Computed values

Task: estimate the harmonic transition-state theory on RPBE//rev-vdW-DF2 result for CH$_3$OH* + O* -> CH$_3$O* + OH* on Ru (10$\bar{1}$1).
Answer: log10(k$_f$/s⁻¹) at 200 °C, per site at unit coverages 7.8, log10(k$_f$/s⁻¹) at 300 °C, per site at unit coverages 8.5, log10(k$_f$/s⁻¹) at 400 °C, per site at unit coverages 9.0 and common logarithm of the rate constant of the back reaction in s⁻¹ per site, at 300 °C and unit coverages 8.1

Q: What does harmonic transition-state theory on RPBE//rev-vdW-DF2 give for the elementary step CH$_3$NC(CH$_3$)NCH$_2$* → CH$_3$CNCH$_2$* + CH$_3$N* on NiSi(111) with mixed Ni/Si termination (remark: the surface itself rearranges)?
A: The log10 of the rate constant of the forward reaction in s⁻¹ at 200 °C is -0.6, the log10 of the rate constant of the forward reaction in s⁻¹ at 300 °C is 1.8, the log10 of the rate constant of the forward reaction in s⁻¹ at 400 °C is 3.4, the common logarithm of the rate constant of the back reaction in s⁻¹ per site, at 300 °C and unit coverages is 0.4 and the log10 of the reactive sticking coefficient at 300 °C is -2.6.